Cu2HgGeTe4 (I-42m): theory against experiment

Density
- calculated, HSE06+D3: 6.92 g/cm³
- measured: 6.743 g/cm³ (tetragonal, calculated from X-ray cell)
- measured: 6.783 g/cm³ (stannite, 300 K, X-ray)